{"formula": "O16Ru7Ti", "sg": "Immm", "xc": "r²SCAN, harmonic", "r²SCAN maximum phonon frequency ω_max [cm^-1]": 729, "softest cell-doubling zone-boundary phonon in r2SCAN (imaginary frequencies given as negative) [cm^-1]": 23, "upper-to-lower edge frequency ratio of the lowest phonon band gap (r2SCAN, 1 if no gap)": 1.03, "volumetric lattice heat capacity C_V/V at 298 K from r2SCAN harmonic phonons [MJ/(m³·K)]": 2.89}
{"formula": "Mn5N5Ni", "sg": "C2/m", "xc": "r²SCAN, harmonic", "r²SCAN maximum phonon frequency ω_max [cm^-1]": 580, "softest cell-doubling zone-boundary phonon in r2SCAN (imaginary frequencies given as negative) [cm^-1]": 99, "upper-to-lower edge frequency ratio of the lowest phonon band gap (r2SCAN, 1 if no gap)": 1, "volumetric lattice heat capacity C_V/V at 298 K from r2SCAN harmonic phonons [MJ/(m³·K)]": 3.48}
{"formula": "YNi4Zn8", "sg": "I4/mmm", "xc": "r²SCAN, harmonic", "r²SCAN maximum phonon frequency ω_max [cm^-1]": 308, "softest cell-doubling zone-boundary phonon in r2SCAN (imaginary frequencies given as negative) [cm^-1]": 54, "upper-to-lower edge frequency ratio of the lowest phonon band gap (r2SCAN, 1 if no gap)": 1, "volumetric lattice heat capacity C_V/V at 298 K from r2SCAN harmonic phonons [MJ/(m³·K)]": 2.86}